Simulation summary

When Ge2Mn3O8 (P21/c) is calculated with PBE+U, the E$_{form}$ is -2.0 eV/atom.
We ran GFN1-xTB (tight binding) on trigonal GeSi$_3$C$_3$Sn (P3m1) (at p = 1 GPa) and found that its density of states N(E) averaged over approximately E$_F$ ± 0.4 eV is 0.111 states/eV per atom.
We ran DFT-PBEsol on tetragonal Hf$_2$RuNi (P4/mmm) ((001) in-plane biaxial strain of +2%) and found that its atomic volume is 16 Å^3/atom.
When Fe2PtPd (Cmmm) is calculated with DFT (LDA), the magnetization M is 1.6 μB/atom.
When rock salt PbTe (Fm-3m) ((001) in-plane biaxial strain of -2%) is calculated with DFT (LDA), the computed E$_g$^dir is 0.440 eV. In experiments on unstrained PbTe (rocksalt, Fm-3m), the smallest direct gap is 0.32 eV (300 K).
We ran SevenNet-l3i5 (machine-learned potential) on orthorhombic GeZnO$_2$ (Pmc2$_1$) (remark: doubtful: it relaxed to a cell whose proportions differ from the given one's by over 8%; without LO-TO splitting) and found that its highest Γ-point phonon frequency is 625 cm^-1.
We ran LAK on hexagonal WSn$_2$ (P6$_2$22) (remark: doubtful: it includes the strain energy of another functional's geometry) and found that its E$_{form}$ is 0.7 eV/atom.
We ran PET-OMAD-S (machine-learned potential) on TiWMo2Si8 (I-4m2) (remark: without LO-TO splitting) and found that its highest Γ-point phonon frequency is 392 cm^-1.